Computed values

crystal  space group  functional  result
orthorhombic BaGeLa$_{2}$Se$_{2}$(0 0 1) surface  Pmma, #51  r2SCAN+rVV10  electron work function 2.17 eV
Ca2SiS4  P21  DFT-r2SCAN  mean atomic volume 22.4 Å3/atom